First-principles data

OH-terminated amorphous SiO₂ (4.1 OH nm⁻²), reaction O-H* + HBpin → O-B(pin)* + H2 (HBpin = pinacolborane), cell footprint 1.45 nm² by r2SCAN+rVV10 (remark: one patch of a glass that a learned potential made; the slab has a lower form) → length of the new B-O bond in the product 1.37 Å
amorphous InGaZnO₄ surface with 6.9 OH groups per square nanometer, reaction O-H* + BCl3 → O-BCl2* + HCl (first ligand exchange), calculated in a cell of 1.16 square nanometers by r2SCAN+rVV10 (remark: one patch of a glass that a learned potential made; other bonds change too) → length of the new B-O bond in the product 1.31 Å